Crystal & Symmetry & System & Functional & Remark & Result \\
\hline
β-Si3N4 & P63/m & As at the N position, charge +1, spin 1/2, on the N site with 3 Si at a mean 1.73 Å, about C3h symmetry, nucleus: N with 3 Si at 1.77 Å, 2.79 Å from the atom with the most spin, mean of 2 alike & PBEsol on HSE06 geometries & this charge is never the stable one & ¹⁴N isotropic hyperfine coupling constant 16.5 MHz; ¹⁴N dipolar HFCC A_dip (A∥ = A_iso + 2A_dip) 6.17 MHz; ¹⁴N NQCC -1.62 MHz; Voronoi spin population of the atom 0.125 electrons \\
Si2N2O & Cmc21 & complex of F at the O position and an interstitial H atom, charge -1, spin 1/2, about Cs symmetry, nucleus: N with 3 Si at 1.71 to 1.81 Å, 1.81 Å from the atom with the most spin, mean of 2 alike & PBEsol on HSE06 geometries & this charge is never the stable one & ¹⁴N isotropic hyperfine coupling constant 5.01 MHz; ¹⁴N dipolar HFCC A_dip (A∥ = A_iso + 2A_dip) 1.09 MHz; ¹⁴N NQCC -2.18 MHz; Voronoi spin population of the atom 0.028 electrons \\
wurtzite GaN & P63mc & vacancy of Ga next to interstitial H, charge -1, spin 1/2, about C1 symmetry, nucleus: N with 4 Ga at 1.95 to 1.96 Å, 2.98 Å from the atom with the most spin, the lower in isotropic coupling's size of 2 such & HSE06 hybrid DFT & - & ¹⁴N isotropic hyperfine coupling constant 4.43 MHz; ¹⁴N dipolar HFCC A_dip (A∥ = A_iso + 2A_dip) 1.95 MHz; ¹⁴N NQCC -0.07 MHz; Voronoi spin population of the atom 0.034 electrons; spin-up minus spin-down s occupation in the atom's PAW sphere 0.002 electrons; spin-up minus spin-down p occupation in the atom's PAW sphere 0.025 electrons \\
wurtzite AlN & - & native Al interstitial, charge 0, spin 1/2, about Cs symmetry, nucleus: N with 5 Al at 1.85 to 2.11 Å, 3.26 Å from the atom with the most spin & r2SCAN on HSE06 geometries & in a test radical the isotropic part was over 25% off the all-electron value & ¹⁴N isotropic hyperfine coupling constant 30.0 MHz; ¹⁴N dipolar HFCC A_dip (A∥ = A_iso + 2A_dip) 2.93 MHz \\